Compound  System  Theory  Remark  Formation energy (charge +1) [eV]
O-site Cl in amorphous In-Zn mixed oxide ([In]:[Zn] = 1:5)  in place of an O atom that was bonded to Zn at 2.00 and 2.11 Å and In at 2.15 and 2.21 Å, Fermi level at the bottom of the conduction band, with 1/2 Cl₂ and 1/2 O₂ as references  HSE06  a learned potential made the glass; not checked against measurements; one site in one model  1.10